DFT results

PBEsol gives ZrO2:Y (Pca2₁, 6.25% cation-site substitution, 1.56% of O sites vacant for charge balance) ((001) film at -3% biaxial strain, one quasi-random Zr30Y2O63 cell, single domain, axis 1 the long one and 3 along the polarization as counted from fluorite) (remark: not checked against measurements) a stiffness coefficient C44 of 79 GPa, a stiffness coefficient C55 of 84 GPa and a stiffness coefficient C66 of 128 GPa.

r2SCAN gives Pca2₁ Hf0.5Zr0.5O2 with an uncompensated oxygen-vacancy concentration of 1.56% of the O sublattice ((111) film at +2% biaxial strain, one quasi-random Hf16Zr16O63 cell, single domain, axis 1 the long one and 3 along the polarization as counted from fluorite) (remark: not checked against measurements) a stiffness coefficient C44 of 84 GPa, a stiffness coefficient C55 of 66 GPa and a stiffness coefficient C66 of 110 GPa.

LDA gives Pca21-phase Hf0.5Zr0.5O2 doped with 6.25% Gd and 6.25% Sc (cation-site basis) and containing 3.12% compensating O vacancies (O-site basis) (stress-free, one quasi-random Hf14Zr14Gd2Sc2O62 cell, single domain, axis 1 the long one and 3 along the polarization as counted from fluorite) (remark: not checked against measurements; the polar phase is strongly distorted) a stiffness coefficient C44 of 63 GPa, a stiffness coefficient C55 of 58 GPa and a stiffness coefficient C66 of 87 GPa.

PBEsol gives Hf0.5Zr0.5O2:Y (Pca2₁, 6.25% cation-site substitution, 1.56% of O sites vacant for charge balance) ((111) film at +2% biaxial strain, one quasi-random Hf15Zr15Y2O63 cell, single domain, axis 1 the long one and 3 along the polarization as counted from fluorite) (remark: not checked against measurements) a stiffness coefficient C44 of 73 GPa, a stiffness coefficient C55 of 54 GPa and a stiffness coefficient C66 of 93 GPa.

r2SCAN+rVV10 predicts that Hf0.5Zr0.5O2:Mg (Pca2₁, 6.25% cation-site substitution, 3.12% of O sites vacant for charge balance) (stress-free, one quasi-random Hf15Zr15Mg2O62 cell, single domain, axis 1 the long one and 3 along the polarization as counted from fluorite) (remark: not checked against measurements) has a stiffness coefficient C44 of 76 GPa, a stiffness coefficient C55 of 78 GPa and a stiffness coefficient C66 of 104 GPa.

PBEsol gives HfO2:Mg (Pca2₁, 3.12% cation-site substitution, 1.56% of O sites vacant for charge balance) ((001) film at -3% biaxial strain, one quasi-random Hf31MgO63 cell, single domain, axis 1 the long one and 3 along the polarization as counted from fluorite) (remark: not checked against measurements) a stiffness coefficient C44 of 89 GPa, a stiffness coefficient C55 of 100 GPa and a stiffness coefficient C66 of 144 GPa.

r2SCAN gives HfO2:(La,F) in the polar Pca2₁ phase, 6.25% cation-site La and 3.12% anion-site F (stress-free, one quasi-random Hf30La2O62F2 cell, single domain, axis 1 the long one and 3 along the polarization as counted from fluorite) (remark: not checked against measurements) a stiffness coefficient C44 of 89 GPa, a stiffness coefficient C55 of 79 GPa and a stiffness coefficient C66 of 119 GPa.

PBEsol predicts that polar orthorhombic (Pca21) HfO2 with uncompensated vacancies on 6.25% of the O sites (stress-free, Hf32O60 cell, single domain, axis 1 the long one and 3 along the polarization as counted from fluorite) (remark: not checked against measurements) has a stiffness coefficient C44 of 89 GPa, a stiffness coefficient C55 of 91 GPa and a stiffness coefficient C66 of 132 GPa.